Calculated properties

[r²SCAN] YHfZr2N4 (R3m): electrons per atom (filled shells, Y 4d) = 1.7, band centre from the Fermi level (filled shells, Y 4d) = -4.02 eV, electrons per atom (filled shells, Hf 5d) = 2.2, band centre from the Fermi level (filled shells, Hf 5d) = -4.71 eV, electrons per atom (filled shells, Zr 4d) = 2.4, band centre from the Fermi level (filled shells, Zr 4d) = -4.20 eV
[r²SCAN+rVV10] K4LaTb3Se8 (potassium lanthanum terbium selenide) (R-3m): energy above hull = 7 meV/atom, density = 4.95 g/cm³